Computed values

An In atom (with a share of the trapped electrons; neighbours O at 2.10, 2.13 and 2.59 Å; nearest metal In at 2.88 Å; 2.77 Å from the defect) at interstitial H (charge -1; as a hydroxyl; nearest metals Ga at 2.6 Å, In at 2.7 Å, In at 2.8 Å, In at 2.9 Å and Zn at 2.9 Å) in amorphous In-Ga-Zn oxide (In:Ga:Zn = 1:4:1) was studied in r²SCAN (remark: a learned potential made the glass; metals trap two of the electrons, and in HSE06 such forms are almost never as stable as charge +1; includes a lasting rearrangement of the glass), where its defect-induced increase in the s-electron population of the atom's sphere equals 0.28.